Within r²SCAN+rVV10, In(101)/rock salt-structured HfC(001) is found to have a work of separation of 1.59 J/m², a work of adhesion (at most twice the metal's surface energy) of 1.03 J/m², a contact angle of 0 degrees and a spacing of 2.45 Å. a crystalline NbW/amorphous ZrO2 stack, interfacial oxygen 2 nm⁻² was studied in DFT-r2SCAN (remark: a learned potential made the glass), where its work function of the parted electrode equals 4.618 eV and its unrelaxed work of separation equals 3.816 J/m². TiN(001)/matlockite-structured LaOCl(001) was studied in r²SCAN+rVV10, where its spacing equals 2.95 Å. Within DFT-r2SCAN, 6H-SiC(000-1) contacted by Y3Si5 is found to have an interface energy of 1.90 J/m². AgCoO2(0001)/hexagonal Si3N4(10-10) was studied in r²SCAN+rVV10 with HSE06 band edges, where its valence offset (film less substrate) equals 0.67 eV and its conduction offset (film less substrate) equals -2.33 eV. Within r²SCAN+rVV10 with HSE06 band edges, BaSrTi2O6(100) [perovskite (110)]/AgInS2(110) is found to have a valence offset (film less substrate) of -2.25 eV and a conduction offset (film less substrate) of -0.40 eV. AgGaTe2(110)/CuAlTe2(110) was studied in r²SCAN+rVV10 with HSE06 band edges (remark: not checked against measurements), where its valence offset (film less substrate) equals 0.14 eV and its conduction offset (film less substrate) equals -0.91 eV. AlGaN2(000-1) contacted by Pt2Ga3 was studied in r²SCAN with HSE06 band edges (remark: this method failed its lab check), where its electron barrier equals 1.91 eV and its hole barrier equals 2.28 eV. Au(001)/fluorite-structured ThO2(111) was studied in r²SCAN+rVV10 with HSE06 band edges, where its electron barrier equals 3.09 eV. Within DFT-r2SCAN, tellurium replacing silicon at the interface of C54 TiSi2(311) on Si(111) (sheet concentration of 0.43×10¹⁴ atoms/cm²) (remark: the contact is strongly strained; an idealized interface; this method failed its lab check) is found to have a segregation energy (from the interior of Si) of -1.93 eV and a segregation energy (from the interior of C54-TiSi2) of -0.69 eV. Within r²SCAN+rVV10 with HSE06 band edges, 1L SnSe supported on ZrTe2 (remark: this method failed a lab check: a barrier's change between two contacts, against spectra) is found to have an electron barrier of 1.41 eV and a hole barrier of 0.135 eV. a film of TaRu(101) on Sc2Se3(001) was studied in r²SCAN+rVV10, where its shortest distance across equals 2.61 Å and its interface dipole equals 0.17 eV. Within r²SCAN+rVV10, a film of ZnTe(110) on RbDyO2(10-14) is found to have a work of separation of 0.46 J/m², a shortest distance across of 1.90 Å and an interface dipole of 1.82 eV. a film of LiAlGe(110) on ThOSe(001) was studied in r²SCAN+rVV10, where its work of separation equals 0.68 J/m², its shortest distance across equals 2.41 Å and its interface dipole equals -0.97 eV. Within r²SCAN+rVV10, a film of LaCuOSe(101) on hexagonal GaN(10-10) is found to have a work of separation of 0.99 J/m², a shortest distance across of 1.87 Å and an interface dipole of -1.54 eV. Within r²SCAN+rVV10 with HSE06 band edges, monolayer GaTe on In(101) (remark: this method failed a lab check: a barrier's change between two contacts, against spectra) is found to have an electron barrier of 0.415 eV and a hole barrier of 1.708 eV.